First-principles data

DFT-r2SCAN predicts that A15 V3Pt (space group Pm-3n) has an electronic DOS in a window of about ±0.2 eV centered on the Fermi energy of 1.312 states/eV per atom.

LDA (VWN) gives AlB2-type HfB₂ (space group No. 191) an electronic DOS in a window of about ±0.2 eV centered on the Fermi energy of 0.102 states/eV per atom.

DFT-PBEsol predicts that VTaNbC₃ (space group No. 107) (using the TiTaNbC₃ cell parameters) has an electronic DOS in a window of about ±0.2 eV centered on the Fermi energy of 0.434 states/eV per atom.

DFT-PBEsol gives WMo₂ (space group No. 139) an electronic DOS in a window of about ±0.2 eV centered on the Fermi energy of 0.560 states/eV per atom, a mean Fermi speed of 7.257 10⁵ m/s, a Drude plasma energy ħω_p averaged over directions of 8.171 eV, a free-carrier plasma energy in the ab plane of 8.171 eV, a c-axis Drude plasma frequency of 8.169 eV and a ρ0λ averaged over transport directions of 6.676 10⁻¹⁶ Ω m².

DFT-r2SCAN predicts that L10 TiAl has an electronic DOS in a window of about ±0.2 eV centered on the Fermi energy of 0.795 states/eV per atom, a mean Fermi speed of 4.096 10⁵ m/s, an arithmetic mean of the Voigt and Reuss shear moduli of 78.73 GPa, a Young's modulus (Voigt–Reuss–Hill average) of 194.1 GPa, an elastic stiffness constant C11 of 213.3 GPa and an elastic stiffness constant C12 of 63.69 GPa. When TiAl (γ, P4/mmm) is measured, the shear modulus is 70.1 GPa and the Young's modulus is 170 GPa (298 K, approximate).

DFT-PBEsol predicts that cubic Laves phase YIr₂ has an electronic DOS in a window of about ±0.2 eV centered on the Fermi energy of 0.606 states/eV per atom, a Drude plasma energy ħω_p averaged over directions of 2.474 eV and a ρ0λ averaged over transport directions of 24.93 10⁻¹⁶ Ω m².

DFT-r2SCAN gives CuMgPdSn (space group F-43m) an electronic DOS in a window of about ±0.2 eV centered on the Fermi energy of 0.233 states/eV per atom and a mean Fermi speed of 11.64 10⁵ m/s.

DFT-PBE gives HfTi3N2 (space group Amm2) an electronic DOS in a window of about ±0.2 eV centered on the Fermi energy of 0.482 states/eV per atom.

DFT-r2SCAN gives alpha-NiS (uniaxial strain ε = -1.6% along [1-100]) an electronic DOS in a window of about ±0.2 eV centered on the Fermi energy of 0.633 states/eV per atom, a Drude plasma energy ħω_p averaged over directions of 4.434 eV, a ρ0λ averaged over transport directions of 11.29 10⁻¹⁶ Ω m², an E_strain of 0.708 meV/atom and a uniaxial stress (tension positive) of -1.168 GPa.

DFT (LDA) gives OsSe₂ (space group No. 136) an electronic DOS in a window of about ±0.2 eV centered on the Fermi energy of 0.357 states/eV per atom.

WC gives HfTi₂C₃ (space group No. 164) an electronic DOS in a window of about ±0.2 eV centered on the Fermi energy of 0.149 states/eV per atom.

DFT-PBEsol predicts that PtCu (space group No. 187) (using the AlCu cell parameters) (remark: doubtful) has an electronic DOS in a window of about ±0.2 eV centered on the Fermi energy of 0.473 states/eV per atom.